[r²SCAN+rVV10] Cs4Ce3NdS8 (R-3m): Ce local moment (Nd 4f moments not included) = 0.99 μB